DFT results

1. AlInO2 (#107): GGA-PBEsol calculated E_gap 2.3 eV
2. IrO4Rb4 (#12), V_Ir[0], 36-atom supercell: GGA-PBEsol M_tot per cell 9 Bohr magnetons, largest local spin magnetic moment μ_spin 0.953 Bohr magnetons
3. BiSb2ScSe6, free-standing 2D crystal: mTASK (remark: doubtful) valence band maximum below the vacuum level 5.5 eV
4. BiS4SbSeSn2 (#8): PET-OMAD-S+D3(BJ) (machine-learned potential) transverse wave speed c_T in a polycrystalline solid 1.842 km s⁻¹, elastic-constant Debye temperature T_D 211.7 K